Si at the Ga position complexed with an O interstitial (Si$_{Ga}$–O$_{i}$) in beta-Ga$_{2}$O$_{3}$ (charge 0, spin 1/2, on the Ga site with 4 O at a mean 1.84 Å, about C1 symmetry, nucleus: Ga with 6 O at 1.93 to 2.10 Å, 2.49 Å from the atom with the most spin) was studied in PBEsol on HSE06 geometries (remark: this charge is never the stable one; the isotropic part lacks core polarization), where its isotropic ⁶⁹Ga hyperfine coupling a equals -20.7 MHz and its axial ⁶⁹Ga hyperfine coupling b (A∥ = a + 2b) equals -0.62 MHz. A gallium–nitrogen divacancy (VGa–VN) in wurtzite GaN (charge -1, spin 1/2, about C1 symmetry, nucleus: Ga with 4 N at 1.92 to 1.96 Å, 1.92 Å from the atom with the most spin, the higher in isotropic coupling's size of 2 such) was studied in PBEsol on HSE06 geometries (remark: the isotropic part lacks core polarization), where its isotropic ⁶⁹Ga hyperfine coupling a equals -75.9 MHz and its axial ⁶⁹Ga hyperfine coupling b (A∥ = a + 2b) equals 0.96 MHz.